{"compound": "Ba2MgAl2As4", "space_group": "C2/m", "method": "PET-OMAD-S (machine-learned potential)", "lowest q = 0 optical phonon frequency ν_opt (minus sign if imaginary) [cm⁻¹]": 55.57, "directionally averaged lattice thermal conductivity κ_L at 300 K [W/(m·K)]": 1.672, "directionally averaged lattice thermal conductivity at 300 K without isotope scattering [W/(m·K)]": 1.676}